* AuRhGeS4 (space group Imma, No. 74): WC hole effective mass m_h* harmonically averaged over directions 0.555 m0
* Sr2TaNbN2O4 (space group P4cc, No. 103): GGA-PBEsol hole effective mass m_h* harmonically averaged over directions 0.507 m0, energy relative to the I4 ordering -1.387 meV/atom
* Cs2NaGaBr6 (space group Fm-3m, No. 225), with the lattice vectors of Cs2NaInBr6: GGA-PBEsol (remark: doubtful) hole effective mass m_h* harmonically averaged over directions 1.321 m0
* Ag4Cd2SnGeS8 (space group Pm, No. 6), under 4.5 GPa: GGA-PBEsol hole effective mass m_h* harmonically averaged over directions 0.277 m0
* MgCd4S3Se2 (space group R3m, No. 160): optB88-vdW hole effective mass m_h* harmonically averaged over directions 0.386 m0
* Ca5Se2I6 (space group C2/m, No. 12): r2SCAN+rVV10 (remark: doubtful) hole effective mass m_h* harmonically averaged over directions 2.008 m0
* CuAl2S3I (space group Cm, No. 8): r²SCAN hole effective mass m_h* harmonically averaged over directions 1.420 m0
* SnHg3S4 (space group P-43m), +2% biaxial strain in the (001) plane: LDA (remark: doubtful: the gap is so narrow that the bands may be inverted) hole effective mass m_h* harmonically averaged over directions 1.108 m0
* LiBeP (space group P63/mmc, No. 194): revTPSS hole effective mass m_h* harmonically averaged over directions 0.466 m0
* Tl2MnSiSe4 (space group I-42m): HISS hole effective mass m_h* harmonically averaged over directions 0.598 m0, maximum atom-resolved spin moment 4.608 Bohr magnetons
* La2CCl2 (space group P-3m1, No. 164): r2SCAN+D3(BJ) hole effective mass m_h* harmonically averaged over directions 2.167 m0, isotropic shear modulus μ (Hill approximation) 17.71 GPa, Young's modulus E in the Hill approximation 45.39 GPa, C11 95.05 GPa, C12 38.23 GPa
* BaMgAsH (space group P4/nmm, No. 129): SCAN+rVV10 hole effective mass m_h* harmonically averaged over directions 0.569 m0